Task: estimate the transition-state theory on rev-vdW-DF2//r2SCAN+rVV10 (no better than guessing on published processes) result for the initial uptake of tetrakis(ethylmethylamido)hafnium with no inhibitor on pristine Cu(100) compared to a-SiO2 with a surface OH density of 4.1 per nm² (precursor at 10 Pa) (remark: this method missed its lab check on sticking probabilities; first steps on ideal surfaces, not a film's selectivity; one patch of a glass that a learned potential made; the limits are for a further step that takes 1 s or no time; the slab has a lower form; this approach missed its lab check on selectivity; uptake on SiO2 may be too high).
Answer: lower bound on log10(r_uptake on Cu(100) / r_uptake on SiO2) at 250 °C -4.8, lower bound on log10(r_uptake on Cu(100) / r_uptake on SiO2) at 350 °C -5.7, maximum log10 ratio of uptake rates, Cu(100) over SiO2, at 250 °C (upper bound) -1.0 and maximum log10 ratio of uptake rates, Cu(100) over SiO2, at 350 °C (upper bound) -2.4